Compound; Symmetry; Case; Theory; Result; experimental value
NaS; R3m; -; M06-2X; calculated direct gap Eg,dir 4.513 eV; -
AgCuGa2O4; P-6m2; (0001)-plane biaxial strain: -1.2%; WC; calculated direct gap Eg,dir 1.139 eV; -
MgGa2GeN4; I-42m; at the lattice parameters of MgGa2SnN4; DD-r2SCANH+SOC; calculated direct gap Eg,dir 3.202 eV; -
InAl5As3Sb3; P3m1; -1% biaxial strain in the (11-20) plane; SCAN; calculated direct gap Eg,dir 0.676 eV; -
NaGaGeSeS3; P1; -; r2SCANh; calculated direct gap Eg,dir 3.646 eV; -
Ga3Al4P7; I-4m2; at the lattice parameters of Ga3Al4As7; LC-ωPBE; calculated direct gap Eg,dir 6.792 eV; -
titanite-type CaGe2O5; C2/c; -; HSE06 hybrid DFT; calculated direct gap Eg,dir 4.635 eV; -
Cs2SnHgBr6; R-3; +1.2% biaxial strain in the (0001) plane; HSE06 hybrid DFT; "calculated direct gap Eg,dir 1.779 eV; strain energy 1.056 meV/atom; mean biaxial stress (tension positive) 0.375 GPa"; -
orthorhombic CsPbBr3; -; +1.2% [100] uniaxial strain; HSE06 hybrid DFT; calculated direct gap Eg,dir 3.860 eV; -
Ca3STe2; I4/mmm; -; DFT-LDA; calculated direct gap Eg,dir 1.580 eV; -
Li2Na2STe; P4mm; -; HSE06 hybrid DFT; calculated direct gap Eg,dir 2.321 eV; -
Mg2Zn2S3Te; P3m1; at 4 GPa; HSE06 hybrid DFT; calculated direct gap Eg,dir 1.163 eV; -
HfGeO4; P2_12_12; -; mBJ; calculated direct gap Eg,dir 4.849 eV; -
MgIn2ZnF6; Fm-3m; -; evGW0@r2SCAN; calculated direct gap Eg,dir 5.048 eV; -
Sn3S2BrCl; Cm; at the lattice parameters of Pb3S2BrCl; r2SCAN-L; calculated direct gap Eg,dir 0.989 eV; -
2H-WSe2; -; -0.5% [11-20] uniaxial strain; HSEsol; calculated direct gap Eg,dir 1.952 eV; unstrained WSe2 (2H, P63/mmc): smallest direct gap = 1.71 eV (77 K, A exciton transition energy, exciton binding not added)
RbIrS2; R3m; -; DFT (PBEsol); calculated direct gap Eg,dir 1.317 eV; -
BaPbBO3Br; P3; (0001)-plane biaxial strain: +1.2%; GLLB-SC; calculated direct gap Eg,dir 6.982 eV; -
CsAg2Cl2I; P21/m; -; evGW@r2SCAN; calculated direct gap Eg,dir 4.571 eV; -
Sn2TiS3Se3; P3m1; at 2 GPa; N12-SX; calculated direct gap Eg,dir 1.070 eV; -
Sr4TeSe3; P4/mmm; -; GW (G0W0 from HSE06); calculated direct gap Eg,dir 3.614 eV; -
Ca4B2O6BrCl; P3m1; -; HSE06 hybrid DFT; "calculated direct gap Eg,dir 4.923 eV; hole effective mass (harmonic mean over directions) 1.317 m_e"; -
Cs2TiBr5I; I4mm; (110)-plane biaxial strain: -1%; HSE06 hybrid DFT; calculated direct gap Eg,dir 2.344 eV; -
BaSr3Li4Sb4; C2/m; -; r2SCAN+SOC; calculated direct gap Eg,dir 1.190 eV; -